DFT results

Si(001)-(2×1):Cl with rebonded SB steps, reaction GeH2(g) + Cl* → GeH2Cl* (insertion in a surface bond) at a surface Si atom that is rebonded to a step, 4.73 nm² simulation cell
functional: HSE06-D3(BJ)//r²SCAN+rVV10
remark: not checked against measurements
transition-state energy relative to the adsorbed state: 1.26 eV
transition state energy with respect to the isolated reactants: -0.14 eV
reverse barrier: 1.93 eV

α-cristobalite SiO2(101) with 4.9 single silanols per nm², reaction O-HfCl3* + MeNH2 → O-HfCl2(NHMe)* + HCl (co-reactant's ligand exchange; following O-H* + HfCl4 → O-HfCl3* + HCl; the grafted Hf is bonded to one O and one OH of the surface), 1.63 nm² cell
functional: rev-vdW-DF2//r²SCAN+rVV10
remark: r2SCAN+rVV10 missed its lab check on barriers; a lower path may exist; the saddle may be that of another motion
transition-state energy relative to the adsorbed state: 1.90 eV
transition state energy with respect to the isolated reactants: 0.63 eV
reverse barrier height with respect to the products in their adsorbed state: 0.11 eV
overall energy barrier including desorption (largest rise from any state to a later one): 2.07 eV